DFT results

* Ge dangling bond (backed by three Si) with added F near the interface of SiO2 on relaxed Si0.75Ge0.25(001), 0.6 angstroms inside the Si<sub>0.75</sub>Ge<sub>0.25</sub> from interface 2: HISS (remark: one site in one model; shallow levels aren't counted; a lower structure may be missing) stable charge across the gap of Si0.75Ge0.25 0.00 e